First-principles data

## amorphous 10:1:1 indium-gallium-zinc oxide, O atom (bonded to 3 In; 2.13 Å from the defect) at interstitial H (charge +1; as a hydroxyl; nearest metals In at 2.5 Å, In at 2.6 Å, In at 2.6 Å, In at 2.8 Å and In at 3.1 Å)
DFT (r2SCAN) results
remark: such values missed their lab check; a learned potential made the glass; includes a lasting rearrangement of the glass
¹⁷O NMR quadrupolar coupling parameter C_Q: 3.37 MHz
η_Q: 0.45

## an O vacancy with added H near the interface of amorphous La2O3 on amorphous SiO2, 1.6 Å into the amorphous SiO2 from interface 1
HISS results
remark: one site in one model; a metastable level in HSE06; the passivant doesn't stay bonded at the defect; its depth differs with its charge; the same calculation in HSE06 missed its lab check
E(+1/0) − E_V, with E_V of amorphous La₂O₃: 4.96 eV

## amorphous In-Ga-Zn oxide (In:Ga:Zn = 4:1:1), In atom (bonded to 5 O at 2.10 to 2.34 Å), defect-free, quenched sample 5
DFT (r2SCAN) results
remark: such values missed their lab check, which had only other elements; a learned potential made the glass
¹¹⁵In nuclear quadrupole coupling constant (C_Q): 192 MHz
η_Q: 0.82

## dissociation of adsorbed Al(CH₃)I into adsorbed AlI and CH₃ on the (101) surface of θ-CuAl₂, Al/Cu-terminated
harmonic transition-state theory on r2SCAN+rVV10//rev-vdW-DF2 results
remark: the same calculation in rev-vdW-DF2 missed its lab check on barriers
log₁₀ of the forward rate constant k_f (s⁻¹) at 200 °C: 4.3
log₁₀ of the forward rate constant k_f (s⁻¹) at 300 °C: 5.6
log₁₀ of the forward rate constant k_f (s⁻¹) at 400 °C: 6.5
log10(k_rev/s⁻¹) at 300 °C, per site at unit coverages: 6.2

## amorphous ternary oxide containing indium and zinc in a mole ratio of 1 to 5, O atom (bonded to 1 In and 3 Zn; 3.39 Å from the defect) at interstitial H (charge -1; as H on metal; nearest metals Zn at 1.7 Å, Zn at 1.7 Å, Zn at 2.6 Å, In at 2.6 Å and In at 3.3 Å)
HSE06 on r2SCAN geometries results
remark: such values missed their lab check; a learned potential made the glass; usually not the lowest form at this charge
¹⁷O NMR quadrupolar coupling parameter C_Q: -2.01 MHz

## gaseous ZnCl(NSi2H6), name: chloro(disilylamido)zinc
G0W0@ωB97X-D3(BJ)//ωB97X-D3(BJ) results
remark: not checked against measurements
binding energy of occupied level 2, counted from the highest, with levels of like energy grouped: 11.7 eV
binding energy of occupied level 3, counted from the highest, with levels of like energy grouped: 11.8 eV
binding energy of occupied level 4, counted from the highest, with levels of like energy grouped: 11.9 eV
binding energy of occupied level 5, counted from the highest, with levels of like energy grouped: 12.4 eV
binding energy of occupied level 6, counted from the highest, with levels of like energy grouped: 12.6 eV
binding energy of occupied level 7, counted from the highest, with levels of like energy grouped: 13.2 eV

## zinc blende AlN co-doped with 16.7% Li and 16.7% Ta on the cation sites, zero external stress, random alloy modelled by one Al₃₂Li₈Ta₈N₄₈ SQS
DFT (r2SCAN) results
remark: not checked against measurements
a lattice parameter: 4.478 Å

## Mo/o-Hf₀.₅Zr₀.₅O₂/Mo stack in short circuit ((001)-oriented Pca2_1 film, (110)-oriented metal), 8 cation planes thick, ordered alloy, bcc Mo strained to fit the film, abrupt single-domain model, polarization counted from cubic fluorite, with Al in place of the metal of the electrode's first plane at its top interface, polarized toward the top interface, planes counted from the interface that the polarization points away from
r2SCAN+rVV10 results
remark: not checked against measurements
avg. cation Bader charge, cation plane no. 7: 2.66 e
avg. cation Bader charge, cation plane no. 8: 2.24 e